C12H6S6 [No. 15] was studied in B3LYP, where its calculated energy band gap equals 2.11 eV.